Computed values

At the DFT-r2SCAN level, an O atom (bonded to 2 In, 1 Ga and 1 Zn; 3.18 Å from the defect) at an O vacancy (charge 0; the missing O was bonded to 2 In and 2 Zn; nearest metals In at 1.7 Å, Zn at 1.9 Å, In at 2.1 Å, Zn at 2.1 Å and Ga at 3.4 Å) in amorphous InGaZnO4 of low density (5.24 g/cm³) (remark: such values missed their lab check; a learned potential made the glass) shows a quadrupole coupling C_Q of ¹⁷O of -2.81 MHz and a field-gradient asymmetry η of 0.30.